Compound	Symmetry	System	Method	Remark	Result	measured
rock-salt YSe	-	-	DFT-PBE	-	density of states within about 0.2 eV of the Fermi level 0.521 states/eV per atom; mean Fermi velocity 8.116 10⁵ m/s; shear modulus (Hill average) 31.10 GPa; Young's modulus (Hill average) 82.51 GPa; elastic constant C11 193.5 GPa; elastic constant C12 22.11 GPa	-
NbSiC2	P-4m2	-	DFT-r2SCAN	-	density of states within about 0.2 eV of the Fermi level 0.670 states/eV per atom; mean Fermi velocity 3.345 10⁵ m/s; Drude plasma energy (mean over directions) 4.614 eV; Drude plasma energy (in the basal plane) 4.938 eV; Drude plasma energy (along c) 3.887 eV; resistivity times mean free path, ρλ (mean over directions) 9.918 10⁻¹⁶ Ω m²	-
BAsO4	I-4	keeping the BPO4 lattice	PBE+D3(BJ)	-	computed band gap 4.54 eV	-
PbFI	P4/nmm	-	DFT-PBEsol	-	bulk modulus 20 GPa	-
ordered Ga0.5Al0.5Sb	P-4m2	biaxial ε∥ = +1.5%, (001) plane	DFT-PBEsol	-	lattice constant a 4.411 Å; lattice constant c 6.043 Å; density 4.804 g/cm³; mean distance to the nearest neighbour 2.671 Å; shortest distance from Ga to its first shell of neighbours 2.669 Å; longest distance from Ga to its first shell of neighbours 2.669 Å	-
tin zinc sulfide (SnZnS2)	P-4m2	-	PET-OMat-S (machine-learned potential)	-	formation energy -0.41 eV per atom	-
akimotoite (MgSiO3)	-	at 12 gigapascals	BLYP	-	electron effective mass 0.42 electron masses	-
Zr2VCN2	P-3m1	-	DFT-PBEsol	doubtful	density of states within about 0.2 eV of the Fermi level 0.431 states/eV per atom; shear modulus (Hill average) 172.5 GPa; Young's modulus (Hill average) 426.8 GPa; elastic constant C11 483.1 GPa; elastic constant C12 152.4 GPa; elastic constant C13 173.1 GPa	-
rock-salt CaTe	Fm-3m	+2% (001) biaxial strain, out-of-plane dimension fixed	DFT-PBEsol	-	energy relative to the unstrained cell 7.728 meV/atom; mean in-plane stress, positive in tension 1.899 GPa	-
scandium indium aluminum nitride (ScInAlN3)	P3m1	-	DFT (LDA)	-	lowest optical phonon at the zone centre (negative if imaginary) 134.5 cm⁻¹	-
cubic perovskite KMgH3	-	-	PBE+D3(BJ)	-	hole mass (harmonic mean over directions) 0.687 m_e	-
InBPSb	P3m1	-	rSCAN	-	volume 21.7 Å³ per atom	-
La4PSe3	Pm-3m	-	DFT-PBEsol	-	density 6.318 g/cm³; mean distance to the nearest neighbour 3.002 Å; lattice constant a 6.004 Å; mean distance from Se to its 6 nearest neighbours 3.002 Å; mean distance from P to its 6 nearest neighbours 3.002 Å	-
BGaP2	P-4m2	-	MS2	-	hole mass (harmonic mean over directions) 0.278 m_e	-
B2 YMg	-	-	DFT-PBEsol	-	density of states within about 0.2 eV of the Fermi level 1.239 states/eV per atom; mean Fermi velocity 2.919 10⁵ m/s; shear modulus (Hill average) 21.51 GPa; Young's modulus (Hill average) 55.39 GPa; elastic constant C11 54.29 GPa; elastic constant C12 38.08 GPa	shear modulus = 26.8 GPa (Voigt average from measured stiffnesses), C11 = 53.3 GPa, C12 = 36.4 GPa
molybdenum hydride (MoH2)	I4/mmm	keeping the TiH2 lattice	DFT-r2SCAN	-	elastic constant C13 156.6 GPa; elastic constant C33 348.7 GPa; elastic constant C44 92.89 GPa; Drude plasma energy (mean over directions) 7.198 eV; Drude plasma energy (in the basal plane) 7.380 eV; Drude plasma energy (along c) 6.820 eV	-